Calculated properties

When Hf2PtSeS3Te2 in #8 is calculated with r2SCAN+D3(BJ), the ΔH_mix relative to Hf2PtSe4Te2 (Cm) and Hf2PtS4Te2 (Cm) is 6.209 meV/atom.